Simulation summary

Crystal  Symmetry  System  Method  Remark  Result  measured
trigonal CoFeSi  P3m1, No. 156  -  PBEsol  -  magnetization M 0.94 μB/atom  -
hexagonal GeHfRu  P-6m2, No. 187  at the lattice parameters of NbRuGe  PET-OMAD-S (machine-learned potential)  -  G_Hill 68.35 GPa; E_Hill 186.8 GPa; elastic modulus C11 371.1 GPa; elastic modulus C12 225.4 GPa; elastic modulus C13 146.7 GPa; elastic modulus C33 341.2 GPa  -
Hg5Se4Te  R3m  -  r2SCAN  -  mass density 7.790 g/cm3; average nearest-neighbor distance ⟨dNN⟩ 2.693 Å; unit-cell edge length a 4.434 Å; lattice parameter c 54.32 Å; average Hg-site bond length (4 nearest neighbors) 2.717 Å  -
OII-hafnium(IV) oxide  -  -  PBE0-1/3  -  calculated lowest direct band-gap energy E_dir 6.442 eV  HfO2 (phase not stated): smallest direct gap 5.9 eV
tetragonal AsCuOPt  P4/nmm, No. 129  -  PBEsol+DMFT  -  maximum dynamically screened moment of a d shell in the paramagnetic state 0.334 μ_B; maximum short-time (τ = 0) d-shell moment 0.841 μ_B; m*/m_band 1.285  -
tetragonal Pt5Rh  P4/mmm, No. 123  -  PET-OMat-S (machine-learned potential)  -  elastic modulus C44 83.14 GPa; Poisson's ratio from the Hill-averaged bulk and shear moduli 0.379; longitudinal wave velocity of the polycrystalline aggregate 4.074 km/s; transverse sound velocity vt of the polycrystalline aggregate 1.799 km/s; Debye temperature from elastic constants 243.2 K  -
rhombohedral Mn2MoN  R3m, No. 160  (11-20) plane strained biaxially by -2%  PBEsol  -  magnetization M 0.29 μB/atom  -
nevskite (BiSe)  P-3m1  +1.5% uniaxial strain along [1-100], other dimensions held  vdW-DF3-opt1  -  strain energy 1.201 meV atom⁻¹; applied uniaxial stress (σ > 0 for tension) 1.161 GPa  -
cubic AgGeRh2  Pm-3m, No. 221  -  SCAN+rVV10  doubtful: it includes the strain energy of another functional's geometry  energy relative to the Fm-3m ordering -47.19 meV atom⁻¹  -
monoclinic N3Zr4  C2/m, No. 12  -  HSE06  -  ΔEf -1.65 eV per atom  -
tetragonal AlInMgSe4  I-4, No. 82  -  HSE06  -  volume 27.5 A^3/atom  -
monoclinic IrNi5  C2/m, No. 12  +0.8% strain applied along the [001] axis  PBEsol  -  density of states within about 0.2 eV of the Fermi energy 1.750 states/eV per atom; spin polarisation of the electronic states near the Fermi level -32.43 %; maximum local spin moment 0.580 μ_B; strain energy 0.606 meV atom⁻¹; applied uniaxial stress (σ > 0 for tension) 2.266 GPa  -
C4H9NO4Se  Pc  at 4.5 GPa  r2SCAN+D3(BJ)  -  distance from Se to its farthest first-shell neighbor 1.924 Å; volume strain εV -15.69 %  -
Hf3Ir2PdGaAl2  Amm2  -  PBEsol  -  reflectance at 589 nm 51.86 %; imaginary part of the refractive index at 589 nm 2.973; refractive index at 193 nm 1.307; imaginary part of the refractive index at 193 nm 2.319  -
tetragonal Fe2NbNi5  I4/mmm, No. 139  at the lattice parameters of CrFe2Ni5  rev-vdW-DF2  -  density of states within about 0.2 eV of the Fermi energy 0.925 states/eV per atom; spin polarisation of the electronic states near the Fermi level -58.81 %; maximum local spin moment 2.101 μ_B  -
tetragonal Fe2Pt5Zn  I4/mmm, No. 139  ferromagnetic (100) sheets with alternating magnetization  PBEsol+SOC  -  magnetization M 0.00 μB/atom  -
tetragonal LiAlSe2 (lithium aluminum diselenide)  I-42d, No. 122  -  r2SCAN  -  mh* (harmonic average over directions) 0.600 mₑ  -
rock-salt rubidium fluoride  -  -1% strain applied along the [001] axis  r2SCAN  -  average electron effective mass 0.47 mₑ  -
monoclinic C3H6N2S  P2_1/c, No. 14  -  rVV10  doubtful: the cells may differ in a second way, such as a distortion that only some of them made, so their differences needn't come from the stated change; without LO-TO splitting  highest-frequency Γ mode without LO–TO splitting 3421 1/cm  -
tetragonal AsIn2Sb  P-4m2, No. 115  +1% strain applied along the [110] axis  r2SCAN  -  mean ε_trans -0.362 %  -
monoclinic Ba3O6SrZn2  C2, No. 5  -  r2SCAN  -  volume 17.0 A^3/atom  -
orthorhombic Cr3N4Nb4W  Amm2, No. 38  +1% strain applied along the [100] axis  r2SCAN  -  unit-cell edge length a 3.065 Å; unit-cell parameter b 6.038 Å; lattice parameter c 14.92 Å; mass density 9.230 g/cm3; average nearest-neighbor distance ⟨dNN⟩ 2.094 Å; smallest first-neighbour distance of nitrogen 2.025 Å  -
tetragonal GaRu8  I4/mmm, No. 139  -  HSE06  -  volume 13.4 A^3/atom  -
cubic CuZr  Pm-3m, No. 221  -  r2SCAN  -  density of states within about 0.2 eV of the Fermi energy 1.406 states/eV per atom; Fermi-surface average of vF 2.828 10⁵ m/s  -
triclinic AsSe4Tl3Zn  P1, No. 1  (001) plane strained biaxially by -0.5%  HSE06  -  calculated lowest direct band-gap energy E_dir 0.757 eV; strain energy 0.273 meV atom⁻¹; average of the two in-plane principal stresses (tension taken as positive) -0.272 GPa  -
hexagonal AgIn3Ni8  P-6m2, No. 187  -  HLE17  doubtful: the average over energy may be far from the value at the Fermi level itself, and can even change the other way  density of states within about 0.4 eV of the Fermi energy 0.720 states/eV per atom  -
triclinic C6H11NSe5  P1, No. 1  2 GPa  HSE06+D3  -  calculated Eg 2.26 eV  -
La4NiPdN4  Cmmm  -  PBEsol+SOC  -  calculated Eg 0.00 eV  -
C20H12F2N4O4  Cc  -  SevenNet-l3i5+D3(BJ) (machine-learned potential)  without LO-TO splitting  highest-frequency Γ mode without LO–TO splitting 3204 1/cm  -
trigonal Ag2As4Mg2Sr3  P-3m1, No. 164  -  BEEF-vdW  -  volume 26.1 A^3/atom  -
orthorhombic CoNiPt2  Pmm2, No. 25  -  PET-OMat-S (machine-learned potential)  -  transverse sound velocity vt of the polycrystalline aggregate 2.435 km/s; Debye temperature from elastic constants 340.4 K  -
monoclinic C12H12O4  C2/m, No. 12  4.5 GPa  HSE06+BSE  -  Eb (lowest direct exciton) 2.579 eV; E_opt (first bright exciton) 4.479 eV; RI at 589 nm (incl. excitons) 1.781  -